First-principles data

formula  symmetry  case  theory  remark  substitution energy [eV]
Hg$_{5}$Cd$_{2}$Te$_{7}$  I-4m2  Tl substituting for Hg (Tl$_{Hg}$) (site 1 of 3), site fraction 1/10  vdW-DF-C09  doubtful: it includes the strain energy of another functional's geometry  0.25
ordered CdSe$_{0.125}$Te$_{0.875}$  P3m1  Bi substituting for Te (Bi$_{Te}$) (site 1 of 7), site fraction 1/21  PET-OMat-S+D3(BJ) (machine-learned potential)  -  1.78
PdTiSi  Pnma  In substituting for Si (In$_{Si}$), site fraction 1/8  AM05  doubtful: it includes the strain energy of another functional's geometry  2.49
ordered Mg$_{0.25}$Cd$_{0.75}$Te  Pmm2  Hg substituting for Cd (Hg$_{Cd}$) (site 1 of 2), site fraction 1/12  HSE  -  0.64
Sn$_{3}$InPd$_{4}$Ba$_{2}$  C222  Au substituting for Pd (Au$_{Pd}$) (site 2 of 3), site fraction 1/12  r²SCAN  -  0.29
rock-salt PbSe  -  Y substituting for Pb (Y$_{Pb}$), site fraction 1/16  PET-OMat-S (machine-learned potential)  -  -2.93
Mg2PdZn5  I4/mmm  Cu substituting for Mg, 1 in 8  GGA-PBEsol  doubtful: the k-mesh, or the interpolation on it, may be too coarse  0.06
rhombohedral FeBiO$_{3}$  -  Li substituting for Fe (Li$_{Fe}$), site fraction 1/8  r2SCAN+rVV10  -  0.92
NiRu$_{2}$B$_{2}$  P4/mbm  Cu substituting for Ru (Cu$_{Ru}$), site fraction 1/16  r²SCAN  -  0.74
Zr$_{3}$Y$_{4}$O$_{12}$  P-1  vanadium substituting for Zr (site 2 of 2), site fraction 1/6  r2SCAN+rVV10  doubtful: it includes the strain energy of another functional's geometry  4.02
Pt$_{5}$MgP  P4/mmm  Ag substituting for Mg (Ag$_{Mg}$), site fraction 1/4  SevenNet-0 (machine-learned potential)  -  2.69
ferroelectric TaLiO$_{3}$  -  P substituting for O (P$_{O}$), site fraction 1/24  r²SCAN  -  7.83
CsMg2Cd2As3  Pmmm  Ga substituting for Cd, 1 in 8  optB88-vdW  doubtful: it includes the strain energy of another functional's geometry  0.34
RhIrHfSc  F-43m  Ag substituting for Rh (Ag$_{Rh}$), site fraction 1/8  r2SCAN+rVV10  -  1.74
SnPt$_{5}$P  P4/mmm  Ir substituting for Pt (Ir$_{Pt}$) (11-fold site), site fraction 1/20  SevenNet-0 (machine-learned potential)  -  0.27
Al$_{3}$Au$_{2}$IrZrHf$_{2}$  Amm2  Nb substituting for Zr (Nb$_{Zr}$), site fraction 1/4  DFT-LDA  doubtful: it includes the strain energy of another functional's geometry  1.18
AgBa$_{2}$B$_{2}$O$_{6}$  C2/m  Si substituting for B (Si$_{B}$), site fraction 1/6  MACE-MPA-0 (machine-learned potential)  -  -0.25
InCd$_{2}$LiTe$_{4}$  I-42m  Sn substituting for In (Sn$_{In}$), site fraction 1/4  PBEsol+D3  doubtful  0.94
SnIn$_{8}$Ca$_{2}$  Cmmm  Pb substituting for In (Pb$_{In}$) (site 3 of 3), site fraction 1/24  DFT-LDA  doubtful: it includes the strain energy of another functional's geometry  0.10
stannite-type ZnCu$_{2}$GeSe$_{4}$  -  Fe substituting for Zn (Fe$_{Zn}$), site fraction 1/4  r²SCAN  -  0.83
CoPtO$_{2}$ delafossite  -  Au substituting for Pt (Au$_{Pt}$), site fraction 1/7  WC  doubtful: it includes the strain energy of another functional's geometry  0.99
NiSrGe$_{3}$  I4mm  Co substituting for Ni (Co$_{Ni}$), site fraction 1/5  r2SCAN-L  doubtful: it includes the strain energy of another functional's geometry  0.36
ordered In$_{0.375}$Ga$_{0.125}$Al$_{0.5}$P  P3m1  Ge substituting for Al (Ge$_{Al}$) (site 2 of 4), site fraction 1/12  GGA-PBEsol  -  1.63
SnAuSb  F-43m  Ge substituting for Sb (Ge$_{Sb}$), site fraction 1/8  GGA-PBEsol  -  0.19
Ca$_{5}$SrS$_{6}$  C2/m  Sb substituting for S (Sb$_{S}$) (site 1 of 2), site fraction 1/18  r2SCAN+D3(BJ)  -  4.70
Al$_{2}$Mo$_{3}$Ti$_{3}$  R32  W substituting for Mo (W$_{Mo}$), site fraction 1/12  HSE  -  0.27
PtHfSi  Pnma  As substituting for Si (As$_{Si}$), site fraction 1/8  DFT-LDA  doubtful: it includes the strain energy of another functional's geometry  0.82
GaAuPd$_{2}$Sc$_{4}$  R-3m  Sn substituting for Ga (Sn$_{Ga}$), site fraction 1/4  HSE  doubtful: it includes the strain energy of another functional's geometry  0.03
Ca3SiO  Pm-3m  Bi substituting for Si, 1 in 7  HSE  doubtful: it includes the strain energy of another functional's geometry  -0.64
GaIr$_{2}$Sr$_{2}$Ge  P4mm  In substituting for Ge (In$_{Ge}$), site fraction 1/4  OFR2  doubtful: it includes the strain energy of another functional's geometry  0.82
ordered ZnGe$_{0.5}$Si$_{0.5}$As$_{2}$  I-42m  Ga substituting for Si (Ga$_{Si}$), site fraction 1/4  HSE  doubtful: it includes the strain energy of another functional's geometry  0.00
InTe-II  -  Ta substituting for In (Ta$_{In}$), site fraction 1/16  r2SCAN+SOC  -  1.03